Computed values

[r2SCAN+rVV10] AmFr2Cl6 in No. 139: magnetisation = 0.20 T
[DFT (r2SCAN)] Sr8Rh3IrO16 in I-4: net spin moment (with spin-orbit coupling) = 3.11 μB per formula unit
[r2SCAN+rVV10] defect chalcopyrite Ga2HgTe4: shear modulus = 18.7 GPa, Young's modulus = 47.3 GPa, Poisson ratio = 0.27, density = 6.34 g/cm³, hydrostatic bulk modulus = 33.7 GPa, universal anisotropy index = 0.92; vs experimental value: density = 6.42 g/cm³ (direct experimental density, not x-ray)
[DFT (r2SCAN)] Pt2RuLa6 in No. 14: resistivity times mean free path along worst axis = 33.6 ×10⁻¹⁶ Ω m²
[DFT (r2SCAN)] BaGe5 in Imma (remark: elastically unstable): density = 5.81 g/cm³
[DFT (r2SCAN)] Nb2CaO6 in No. 55: distance to the next valence band = 0.01 eV
[DFT (r2SCAN)] Pt9Co2Fe in No. 123: electrons per atom (filled shells, Fe 3d) = 6.4, band centre from the Fermi level (filled shells, Fe 3d) = -4.16 eV, electrons per atom (filled shells, Co 3d) = 7.5, band centre from the Fermi level (filled shells, Co 3d) = -2.80 eV, electrons per atom (filled shells, Pt 5d) = 9.0, band centre from the Fermi level (filled shells, Pt 5d) = -3.65 eV
[DFT (r2SCAN)] Mo3Cr3Ge2 in Pmm2: states at the Fermi level per eV per atom of its element (Mo 4d) = 0.62, states at the Fermi level per eV per atom of its element (Cr 3d) = 0.74, states at the Fermi level per eV per atom of its element (Ge 4s) = 0.019, states at the Fermi level per eV per atom of its element (Ge 4p) = 0.13
[DFT (r2SCAN)] DyHoTm2N4 in P2/m (remark: 4f levels left out): calculated band gap = 0.44 eV
[DFT (r2SCAN)] Pt6PdMo in No. 123: colour CIELAB (L*) = 88, colour CIELAB (a*) = 1, colour CIELAB (b*) = 2, colour CIELAB (C*) = 2
[DFT (r2SCAN)] Na2CsSbO4 in No. 121: electron mass (in the ab plane) = 0.48 m_e, electron mass (along c) = 0.45 m_e
[DFT (r2SCAN)] Sr2CuO2Cl in R-3m: field gradient Vzz (Cl) = 0.67 ×10²¹ V/m², field gradient's asymmetry (Cl) = 0.00, quadrupole coupling size (Cl) = 1.33 MHz, highest NQR line (Cl) = 0.663 MHz
[DFT (r2SCAN)] CuBaSeF in No. 129: field gradient Vzz (Ba) = -0.79 ×10²¹ V/m², field gradient's asymmetry (Ba) = 0.00, quadrupole coupling size (Ba) = 4.51 MHz, highest NQR line (Ba) = 2.26 MHz, field gradient Vzz (Cu) = 1.00 ×10²¹ V/m², field gradient's asymmetry (Cu) = 0.00
[DFT (r2SCAN)] Zn4Au8Sr in No. 139: absorption of a small sphere in water (400 to 700 nm) = 21 μm²/μm³, absorption of a small sphere in water (700 to 1350 nm) = 2.5 μm²/μm³
[DFT (r2SCAN)] AgAsS2O8 in No. 148: distance to the next valence band = 0.32 eV
[DFT (r2SCAN)] Sr3Cs4F10 in No. 139: energy above hull = 18 meV/atom, cohesive energy = 4.57 eV/atom, density = 4.26 g/cm³
[DFT (r2SCAN)] PbCdEu in No. 186: formation energy = -0.57 eV/atom
[DFT (r2SCAN)] Rh5ZrSi in No. 123: interband ε2 (3 eV) = 21, interband ε2 (5 eV) = 10
[DFT (r2SCAN)] Ag2CuLa3 in No. 123: field gradient Vzz (Cu) = 0.35 ×10²¹ V/m², field gradient's asymmetry (Cu) = 0.00, quadrupole coupling size (Cu) = 1.87 MHz, highest NQR line (Cu) = 0.933 MHz, field gradient Vzz (Ag) = -0.38 ×10²¹ V/m², field gradient's asymmetry (Ag) = 0.00
[r2SCAN+rVV10] PtC10N2H10Cl2 in No. 2: electrons per atom (filled shells, C 2p) = 2.9, band centre from the valence band top (filled shells, C 2p) = -5.42 eV, electrons per atom (filled shells, Cl 3p) = 5.5, band centre from the valence band top (filled shells, Cl 3p) = -2.19 eV
[DFT (r2SCAN)] Hf3ScP4 in No. 13: mean Bader basin volume (Sc) = 10.3 Å³, mean Bader basin volume (Hf) = 13.2 Å³, mean Bader basin volume (P) = 23.5 Å³
[DFT (r2SCAN)] AlCa2F7 in No. 62: mean Bader charge (Ca) = 1.71 e, mean Bader charge (Al) = 2.64 e, mean Bader charge (F) = -0.87 e
[DFT (r2SCAN)] Au2Ni3Sr in No. 191: permittivity at 633 nm (ε1) = -4.8, permittivity at 633 nm (ε2) = 18
[DFT (r2SCAN)] Zn3Mo3C in No. 227: states at the Fermi level = 0.12 per eV per atom